DFT results

Task: estimate the r²SCAN+rVV10 result for the band of the bend of OH bonded to Si (mixed with the antisymmetric Si-N stretch of NH bonded to two Si; Si-O stretch of OH bonded to Si; 9 modes per cell) on β-Si3N4(0001) functionalized with OH at 6.0/nm² and NH at 6.0/nm² (1.5 nm² surface cell) (remark: such values missed their lab check in r2SCAN+rVV10).
Answer: lowest harmonic frequency in the band 990 cm^-1, harmonic frequency ω of the band's highest-frequency mode 1017 cm^-1, harmonic wavenumber for polarization perpendicular to the surface 1017 cm^-1 and harmonic wavenumber for an electric field parallel to the surface 990 cm^-1